short-circuited W(110)/Pca2_1-Hf$_{0.5}$Zr$_{0.5}$O$_2$(001)/W(110) heterostructure, up-polarized monodomain film of 8 cation planes, chemically ordered, abrupt contacts, mismatch taken up by straining the bcc W, cubic fluorite as the zero of P, top contact with a complete La layer replacing the outermost cations and 1/2 O missing per cation replaced / PBEsol on r²SCAN+rVV10 geometries (remark: not checked against measurements) / change in conduction band offset at the top electrode relative to the stoichiometric interface -0.28 eV
short-circuited Ru(0001)/Pca2_1-Hf$_{0.5}$Zr$_{0.5}$O$_2$(111)/Ru(0001) heterostructure, 6 cation planes thick, ordered alloy, hcp Ru strained to fit the film, abrupt single-domain model, polarization counted from cubic fluorite, with Al in place of all the outermost cations and 1/2 O removed for each outermost cation at its top interface, polarized away from the top interface / RPBE on r²SCAN+rVV10 geometries (remark: not checked against measurements) / change in conduction band offset at the top electrode relative to the stoichiometric interface 0.12 eV